Calculated properties

| Formula | Symmetry | Case | Method | Remark | Result |
|---|---|---|---|---|---|
| Ba3LaSn2O9 | No. 164 | neutral lanthanum-on-barium antisite defect (La_{Ba}) (site 2 of 2), 30-atom supercell | HSE06 hybrid DFT | - | electronic DOS in a window of about ±0.4 eV centered on the Fermi energy 0.533 states/eV per atom |
| MgYAu2 | No. 123 | neutral vacancy on the gold sublattice (V_{Au}), 32-atom supercell | LAK | - | electronic DOS in a window of about ±0.4 eV centered on the Fermi energy 0.466 states/eV per atom |
| TiPd7 | No. 12 | cadmium incorporated on the palladium sublattice (Cd_{Pd}) (next to 12 Pd), 1 of 28 replaced | r2SCAN+rVV10 | - | electronic DOS in a window of about ±0.4 eV centered on the Fermi energy 0.744 states/eV per atom |
| V4W5 | No. 12 | - | r2SCAN+rVV10 | doubtful: it includes the strain energy of another functional's geometry | formation energy from the elements -0.09 eV atom⁻¹ |